Simulation summary

Formula	System	Theory	Remark	Result
an isolated pair of neutral Mg and Ni atoms	lowest electronic state found, classical scattering by the repulsive part of the potential, Ni striking Mg at rest, by laboratory energy	scalar-relativistic r2SCAN	not checked against measurements	S_n at 341 eV 390 eV Å²; S_n at 1024 eV 696 eV Å²; S_n at 3415 eV 1100 eV Å²; S_n at 10245 eV 1520 eV Å²
an isolated pair of neutral Br and Sb atoms	lowest electronic state found, classical scattering by the repulsive part of the potential, Br striking Sb at rest, by laboratory energy	scalar-relativistic r2SCAN	not checked against measurements	S_n at 166 eV 405 eV Å²; S_n at 497 eV 757 eV Å²; S_n at 1656 eV 1400 eV Å²; S_n at 4969 eV 2190 eV Å²
gallium–selenium neutral-atom pair in isolation	lowest-energy electronic solution found, classical scattering integral over the repulsive part of the pair potential, Se impact on Ga at rest, energy as E_lab	scalar-relativistic r2SCAN	not checked against measurements	S_n at 213 eV 401 eV Å²; S_n at 640 eV 758 eV Å²; S_n at 2133 eV 1430 eV Å²; S_n at 6398 eV 2210 eV Å²
magnesium–platinum neutral-atom pair in isolation	lowest-energy electronic solution found, classical scattering integral over the repulsive part of the pair potential, Pt impact on Mg at rest, energy as E_lab	scalar-relativistic r2SCAN	not checked against measurements	S_n at 903 eV 677 eV Å²; S_n at 2708 eV 1240 eV Å²; S_n at 9026 eV 2150 eV Å²; S_n at 27079 eV 3240 eV Å²
hydrogen–cesium neutral-atom pair in isolation	lowest-energy electronic solution found, classical scattering integral over the repulsive part of the pair potential, H impact on Cs at rest, energy as E_lab	scalar-relativistic r2SCAN	not checked against measurements	S_n at 101 eV 2.11 eV Å²; S_n at 302 eV 2.80 eV Å²; S_n at 1008 eV 3.33 eV Å²; S_n at 3023 eV 3.23 eV Å²
chromium–ruthenium neutral-atom pair in isolation	lowest-energy electronic solution found, classical scattering integral over the repulsive part of the pair potential, Ru impact on Cr at rest, energy as E_lab	scalar-relativistic r2SCAN	not checked against measurements	S_n at 294 eV 472 eV Å²; S_n at 883 eV 927 eV Å²; S_n at 2944 eV 1780 eV Å²; S_n at 8831 eV 2810 eV Å²
an isolated pair of neutral H and W atoms	lowest electronic state found, classical scattering by the repulsive part of the potential, W striking H at rest, by laboratory energy	scalar-relativistic r2SCAN	not checked against measurements	S_n at 18338 eV 236 eV Å²; S_n at 55014 eV 347 eV Å²; S_n at 183381 eV 448 eV Å²; S_n at 550143 eV 498 eV Å²
hydrogen–mercury neutral-atom pair in isolation	lowest-energy electronic solution found, classical scattering integral over the repulsive part of the pair potential, Hg impact on H at rest, energy as E_lab	scalar-relativistic r2SCAN	not checked against measurements	S_n at 20000 eV 244 eV Å²; S_n at 60000 eV 366 eV Å²; S_n at 200000 eV 476 eV Å²; S_n at 600000 eV 524 eV Å²
an isolated pair of neutral Be and Si atoms	lowest electronic state found, classical scattering by the repulsive part of the potential, Si striking Be at rest, by laboratory energy	scalar-relativistic r2SCAN	not checked against measurements	S_n at 412 eV 239 eV Å²; S_n at 1235 eV 344 eV Å²; S_n at 4116 eV 431 eV Å²; S_n at 12349 eV 409 eV Å²
aluminum–krypton neutral-atom pair in isolation	lowest-energy electronic solution found, classical scattering integral over the repulsive part of the pair potential, Kr impact on Al at rest, energy as E_lab	scalar-relativistic r2SCAN	not checked against measurements	S_n at 411 eV 574 eV Å²; S_n at 1232 eV 933 eV Å²; S_n at 4106 eV 1510 eV Å²; S_n at 12317 eV 2070 eV Å²
yttrium–technetium neutral-atom pair in isolation	lowest-energy electronic solution found, classical scattering integral over the repulsive part of the pair potential, Tc impact on Y at rest, energy as E_lab	scalar-relativistic r2SCAN	not checked against measurements	S_n at 210 eV 469 eV Å²; S_n at 630 eV 941 eV Å²; S_n at 2101 eV 1790 eV Å²; S_n at 6304 eV 2800 eV Å²
an isolated pair of neutral H and B atoms	lowest electronic state found, classical scattering by the repulsive part of the potential, H striking B at rest, by laboratory energy	scalar-relativistic r2SCAN	not checked against measurements	S_n at 109 eV 6.00 eV Å²; S_n at 328 eV 5.54 eV Å²; S_n at 1093 eV 3.79 eV Å²
krypton–indium neutral-atom pair in isolation	lowest-energy electronic solution found, classical scattering integral over the repulsive part of the pair potential, Kr impact on In at rest, energy as E_lab	scalar-relativistic r2SCAN	not checked against measurements	S_n at 173 eV 430 eV Å²; S_n at 519 eV 798 eV Å²; S_n at 1730 eV 1490 eV Å²; S_n at 5189 eV 2330 eV Å²
an isolated pair of neutral In and Xe atoms	lowest electronic state found, classical scattering by the repulsive part of the potential, Xe striking In at rest, by laboratory energy	scalar-relativistic r2SCAN	not checked against measurements	S_n at 214 eV 627 eV Å²; S_n at 643 eV 1190 eV Å²; S_n at 2143 eV 2250 eV Å²; S_n at 6430 eV 3610 eV Å²
sulfur–bromine neutral-atom pair in isolation	lowest-energy electronic solution found, classical scattering integral over the repulsive part of the pair potential, S impact on Br at rest, energy as E_lab	scalar-relativistic r2SCAN	not checked against measurements	S_n at 140 eV 218 eV Å²; S_n at 420 eV 382 eV Å²; S_n at 1401 eV 618 eV Å²; S_n at 4204 eV 879 eV Å²
an isolated pair of neutral Ne and Ti atoms	lowest electronic state found, classical scattering by the repulsive part of the potential, Ne striking Ti at rest, by laboratory energy	scalar-relativistic r2SCAN	not checked against measurements	S_n at 142 eV 152 eV Å²; S_n at 426 eV 243 eV Å²; S_n at 1422 eV 389 eV Å²; S_n at 4265 eV 493 eV Å²